Crystal; Space group; Functional; c33 [GPa]; c44 [GPa]; VRH Poisson's ratio; Polycrystalline P-wave velocity [km s⁻¹]; Transverse elastic wave velocity in the polycrystal [km s⁻¹]; Elastic-constant Debye temperature TD [K]
intermetallic Sr2CaAl; P4mm; HSE06 hybrid DFT; 27.59; 17.05; 0.217; 3.874; 2.330; 224.0